DFT results

ordered Hf0.5Zr0.5O2 (space group P2_1, monoclinic) was studied in RPBE, where its computed width of the largest electronic gap close to EF equals 3.753 eV and its computed HOMO-LUMO gap equals 3.753 eV.

A two-dimensional structure of 2H-WSSe (1 layer thick) was studied in r²SCAN+rVV10 (remark: doubtful: it includes the strain energy of another functional's geometry), where its formation enthalpy equals -0.71 eV per atom.